When tetragonal ordered MgSe0.625S0.375 (space group I4/mmm) is calculated with HSE06@PBE, the computed VBM–CBM gap is 2.9 eV. We ran DFT (PBEsol) on tetragonal Ti2Nb2N3 (space group I4/mmm) and found that its DOS near E_F (about ±0.2 eV) is 0.453 states/eV per atom, its Hill shear modulus is 162.2 GPa, its Young's modulus (Voigt–Reuss–Hill average) is 406.9 GPa, its c11 is 554.3 GPa, its c12 is 126.9 GPa and its c13 is 135.9 GPa. We ran MACE-MPA-0+D3(BJ) (machine-learned potential) on CsNaTa2O6 (space group Fm-3m) and found that its bulk modulus K is 182 GPa. When monoclinic Ti6LiZn2Sn3 (space group C2/m) is calculated with PET-OMat-S (machine-learned potential), the polycrystalline transverse sound velocity is 2.930 km/s and the Debye temperature from elastic constants is 375.0 K. We ran hybrid DFT (HSE06) on Ga3Al2As3P2 (space group Cm) (+0.75% shear strain between [001] and [010]) and found that its lowest zone-center optical phonon frequency (negative if imaginary) is 74.75 1/cm. When half-Heusler NbIrGe (space group F-43m) is calculated with WC, the electron band mass is 0.22 m₀. When orthorhombic BaGa2Se2Te2 (space group Cccm) is calculated with DFT (r2SCAN), the average high-frequency dielectric constant is 6.270 and the orientationally averaged refractive index in the long-wavelength limit is 2.504. We ran AM05 on tetragonal Rb2CdF2Cl2 (space group I4/mmm) (at 3 GPa) and found that its computed VBM–CBM gap is 4.0 eV.